- pristine Cu(100), reaction MoCl5 → MoCl4* + Cl* at a full inhibitor layer of (dimethylamino)trimethylsilane (bound by SiMe3(NMe2) → SiC5H14N* + ½ H2; 2.0 per nm²), 1.01 nm² supercell: rev-vdW-DF2//r²SCAN+rVV10 (remark: not checked against measurements) energy of the adsorbed products relative to the separated reactants -1.99 eV